Simulation summary

When a (100)-oriented orthorhombic RuB2 surface (5.7-Å-thick slab) is calculated with WC (remark: doubtful: it includes the strain energy of another functional's geometry), the surface energy is 2.8 J/m².

We ran GGA-PBEsol on lead replacing magnesium (PbMg) in Mg2BaGe2 in I4/mmm (sublattice concentration 1/10) and found that its density of states within about 0.4 eV of the Fermi level is 0.407 states/eV per atom.

When an ultrathin sheet of PbIn2F4 in I4/mmm (3 layers thick) is calculated with r²SCAN, the ionization energy is 4.7 eV.

When a neutral lanthanum vacancy (VLa) (site 3 of 3) in Au4La3Sr in P4/mmm (32-atom supercell) is calculated with HSE06, the density of states within about 0.4 eV of the Fermi level is 0.649 states/eV per atom.

We ran BEEF-vdW on WRe4Ta2 in C2/m and found that its density of states within about 0.4 eV of the Fermi level is 0.674 states/eV per atom.

When a (101)-oriented MgSr4Ba5 surface in P4/mmm (8.6-Å-thick slab) is calculated with r2SCAN+SOC, the density of states within about 0.2 eV of the Fermi level is 1.477 states/eV per atom.

We ran HSE06 on a (0001)-oriented PtFe3 surface in R-3m (4.3-Å-thick slab) (remark: doubtful: it includes the strain energy of another functional's geometry) and found that its surface energy is 2.0 J/m².

Experimentally, NbSe2 (P-6m2) has a = 3.44, c = 25.24 Å (4Ha). We ran r2SCAN+D3(BJ) on 4H-NbSe2 in P-6m2 and found that its lattice constant a is 3.460 Å and its lattice constant c is 25.31 Å.

We ran GGA-PBEsol on copper replacing tin (CuSn) in SnGe6Se3Te4 in Cm (sublattice concentration 1/4) and found that its calculated widest gap near the Fermi level is 0.234 eV and its calculated gap between filled and empty levels is 0.000 eV.

We ran r²SCAN on Cu4Ge in P4/nbm and found that its density of states within about 0.4 eV of the Fermi level is 0.256 states/eV per atom.

When CaFeCoC2 in I-4m2 is calculated with HSE06, the calculated band gap is 0.0 eV.

We ran r²SCAN on the (001) surface of AuInTe2 in I-42m (13.8 Å film) and found that its ionization energy is 5.8 eV.

We ran LDA on a (010)-oriented AlPd2Sr surface in Pmmn (13.7-Å-thick slab) and found that its work function is 4.0 eV.

We ran GGA-PBEsol on a sheet of Hf4S7Se and found that its ionization energy is 6.1 eV.

We ran GGA-PBEsol on an ultrathin sheet of In4SeS3 and found that its electron effective mass is 0.22 electron masses.

We ran PET-MAD-S 1.6 (machine-learned potential) on Y3Ge4 in Cmcm and found that its volume is 22 Å³ per atom.

When gallium replacing silicon (GaSi) (site 3 of 4) in SnGeSi4N8 in Pm (sublattice concentration 1/8) is calculated with WC (remark: doubtful: it includes the strain energy of another functional's geometry), the substitution energy is 4.0 eV.

We ran GGA-PBEsol on the (11-20) surface of CoCuAl5 in R3m (5.6 Å film) and found that its magnetic moment is 0.1 μB per atom.

We ran HSE03 on the (110) surface of Ta2WCu in P4/mmm (6.9 Å film) and found that its calculated band gap is 0.0 eV.

We ran vdW-DF2 on NiCaO3 in I4/mcm and found that its magnetic moment is 0.0 μB per atom.

We ran HSE06+D3(BJ) on Ga2Te4Se in C2/m and found that its calculated band gap is 0.6 eV.

We ran GGA-PBEsol on the (10-10) surface of InGeO3 in P-31m (18.5 Å film) and found that its surface energy is 1.0 J/m².

We ran PET-OMat-S (machine-learned potential) on a (100)-oriented Mn2B surface in I4/mcm (5.0-Å-thick slab) and found that its surface energy is 3.6 J/m².

We ran HSE06 on Ga4NiCo2Ir in R-3m (remark: doubtful: it includes the strain energy of another functional's geometry) and found that its formation energy is -0.4 eV per atom.

We ran vdW-DF2 on a sheet of Li2PdBr6 in P-31m (1 layer) and found that its formation energy is -1.1 eV per atom.

When a neutral Sb vacancy (site 3 of 3) in In6P2AsSb3 in Pm (24-atom cell, from the pure elements) is calculated with HSE06 (remark: doubtful: it includes the strain energy of another functional's geometry), the formation energy is 2.3 eV.

When the (100) surface of IrPdGe in P4/nmm (5.8 Å film) is calculated with GGA-PBEsol, the density of states within about 0.2 eV of the Fermi level is 0.827 states/eV per atom.

We ran GGA-PBEsol on InNiRuZr in F-43m (remark: without LO-TO splitting) and found that its highest zone-center phonon is 196 cm⁻¹.

When tellurium replacing copper (TeCu) in Cu3AsS4 in P-43m (sublattice concentration 1/12) is calculated with GGA-PBEsol, the density of states within about 0.4 eV of the Fermi level is 0.418 states/eV per atom.

When Ir2VTiY in F222 is calculated with HSE12s, the calculated band gap is 0.0 eV.

We ran HSE03 on neutral indium on the strontium site (InSr) in In2AgSr in Cmcm (32-atom supercell) and found that its density of states within about 0.4 eV of the Fermi level is 0.350 states/eV per atom.

We ran BLYP on the neutral germanium self-interstitial (Ge_i) in SnGe11 in Pmm2 (supercell of 24 atoms, under germanium-rich conditions) (remark: doubtful: it includes the strain energy of another functional's geometry) and found that its formation energy is 4.4 eV.